Simulation summary

Mo4Nb5Ti2 (C2/m) | r2SCAN | mean Bader charge (Ti): 1.09 e | mean Bader charge (Nb): 0.25 e | mean Bader charge (Mo): -0.85 e
Ba2LaO6Ta (R-3) | r2SCAN | mean electron effective mass: 0.95 electron masses
FePd3 (Imm2) | r2SCAN | width of hyperbolic range: 0.00 eV | mean interband ε2 from 800 to 2500 nm: 40
C8H19NO8 (P-1) | HSE06 | calculated least direct gap: 6.55 eV | calculated band gap with spin-orbit coupling: 6.55 eV
B6FeO18Sr6Y (R-3) | r²SCAN+U | mean spins with what they induce (Fe): 5 μB
Gd2Co7B3 (P6/mmm) | r2SCAN | electrons per atom (filled shells, Gd 5d): 2.4 | band centre from the Fermi level (filled shells, Gd 5d): -2.93 eV | electrons per atom (filled shells, Gd 4f): 7.1 | band centre from the Fermi level (filled shells, Gd 4f): -4.60 eV | electrons per atom (filled shells, Co 3d): 7.8 | band centre from the Fermi level (filled shells, Co 3d): -2.41 eV
CMgTiZr2 (P4/mmm) | r2SCAN | colour CIELAB (L*): 76 | colour CIELAB (a*): -2 | colour CIELAB (b*): 3 | colour CIELAB (C*): 4
C12H12CrO6 (R3c) | r²SCAN+rVV10 shifted to the HSE06 gap | onset of direct absorption at 1 per μm: 4.58 eV | calculated onset above band gap: 0.00 eV | onset of direct absorption at 10 per μm: 4.58 eV | direct absorption at 589 nm: 0.00 per μm | efficiency of an ideal solar cell 0.5 μm thick by direct absorption: 0.0 %
BaIn3RhSn (Pmma) | r2SCAN | elastic constant (C11): 84.8 GPa | elastic constant (C12): 36.9 GPa | elastic constant (C13): 21.1 GPa | elastic constant (C22): 95.2 GPa | elastic constant (C23): 43.9 GPa | elastic constant (C33): 62.1 GPa
BaCs3H9Mg2 (P-3m1) | r2SCAN | formation energy: -0.34 eV per atom
Sr2MgAg4In3 (P-4m2) | r2SCAN | unscreened plasma energy of free electrons: 4.93 eV | least unscreened plasma energy over polarisations: 3.69 eV | lowest plasmon: 9.25 eV | plasmonic quality −ε1/ε2 at 633 nm: 1.5 | sunlight absorbed by an opaque piece: 26 % | daylight through a 10 nm film: 44 %
HfP4Y3 (Cmmm) | r2SCAN | mean Bader charge (Y): 1.81 e | mean Bader charge (Hf): 1.93 e | mean Bader charge (P): -1.84 e
LuCo2Ge2 (I4/mmm) | r2SCAN (remark: metallic, and in good metals electrons carry most of the heat) | bulk over shear modulus: 1.47 | longitudinal sound speed: 4.85 km/s | transverse sound speed: 2.90 km/s | mean sound speed: 3.21 km/s | Debye temperature: 386 K | minimum lattice thermal conductivity: 0.97 W/(m K)
AgBa2F2O2 (I4/mmm) | r2SCAN | daylight through a 10 nm film: 95 % | width of hyperbolic range: 1.37 eV | mean interband ε2 from 800 to 2500 nm: 0.08
F6NiPt (P-31c) | r²SCAN+U shifted to the HSE06 gap | refractive index at 589 nm (across c): 1.79 | refractive index at 589 nm (along c): 1.81
TaNbNi2B2 (Amm2) | r2SCAN | formation energy: -0.62 eV per atom
CoRhTi2 (Fm-3m) | r²SCAN+SOC | spin magnetisation: 0.35 T
S2ScTl (P63/mmc) | r2SCAN | mean Bader basin volume (Tl): 27.8 Å³ | mean Bader basin volume (Sc): 10.2 Å³ | mean Bader basin volume (S): 27.4 Å³
Ag2Sc3 (P4/mmm) | r2SCAN | electrons per atom (filled shells, Sc 3d): 1.8 | band centre from the Fermi level (filled shells, Sc 3d): -1.33 eV | electrons per atom (filled shells, Ag 4d): 9.7 | band centre from the Fermi level (filled shells, Ag 4d): -5.35 eV
Ba8Rh2F (C2/m) | r²SCAN+rVV10 | mean Bader basin volume (Ba): 49.2 Å³ | mean Bader basin volume (Rh): 41.8 Å³ | mean Bader basin volume (F): 17.8 Å³
AuMg3Sr (P21/m) | r2SCAN | permittivity at 633 nm (ε1): -14 | permittivity at 633 nm (ε2): 13
AuPd9Zr2 (P4/mmm) | r2SCAN (remark: metallic, and in good metals electrons carry most of the heat) | bulk over shear modulus: 2.51 | longitudinal sound speed: 4.82 km/s | transverse sound speed: 2.46 km/s | mean sound speed: 2.75 km/s | Debye temperature: 326 K | minimum lattice thermal conductivity: 0.86 W/(m K)
Mg2NbO6V (R3) | r²SCAN+U shifted to the HSE06 gap | onset of direct absorption at 1 per μm: 2.97 eV | calculated onset above band gap: 0.13 eV | onset of direct absorption at 10 per μm: 3.69 eV | direct absorption at 589 nm: 0.00 per μm | efficiency of an ideal solar cell 0.5 μm thick by direct absorption: 4.1 %
Rh7Sn (Fm-3m) | r2SCAN | states at the Fermi level per eV per atom of its element (Rh 4d): 0.96 | states at the Fermi level per eV per atom of its element (Sn 5s): 0.13 | states at the Fermi level per eV per atom of its element (Sn 5p): 0.092
In4IrSr (Pmma) | r2SCAN | nearest neighbours (Ir–In): 2.62 Å | nearest neighbours (Sr–Ir): 3.20 Å
K3LaS6U2 (C2/m) | r²SCAN+rVV10 | energy above hull: 2 meV/atom | cohesive energy: 5.04 eV/atom | density: 4.64 g/cm³ | formation energy with spin-orbit coupling: -1.901 eV/atom
Al2CrF9 (P-3m1) | r²SCAN+U | shear modulus: 73.0 GPa | Young's modulus: 185 GPa | Poisson ratio: 0.27 | density: 3.11 g/cm³ | hydrostatic bulk modulus: 132 GPa | universal anisotropy index: 1.8
AsAtO5 (Cc) | r2SCAN | energy above hull: 0.0 meV/atom | density: 5.57 g/cm³ | formation energy with spin-orbit coupling: -0.689 eV/atom
IrNaO6Sr3 (R-3c) | r2SCAN | formation energy: -2.31 eV per atom
Mn3Ru3V2 (R3m) | r2SCAN | formation energy: -0.23 eV per atom
Ba3P4Pd4 (Pmmm) | r2SCAN | volume: 21.7 Å³ per atom
Cl6Cu2Mn (P21/c) | r²SCAN+U | mean Bader charge (Cu): 1.03 e | mean Bader charge (Mn): 1.46 e | mean Bader charge (Cl): -0.58 e